Computed values

## (130) Zr3P surface [I-4]
r2SCAN meta-GGA results
surface energy: 1.86 J m⁻²

## NbW9 [R-3m], (01-12) surface
r2SCAN meta-GGA results
surface energy: 3.94 J m⁻²

## (103) TaW4 surface [C2/m]
r2SCAN meta-GGA results
surface energy: 3.37 J m⁻²

## (213) Zr4Ta5Os2Al surface [Amm2]
r2SCAN meta-GGA results
surface energy: 2.53 J m⁻²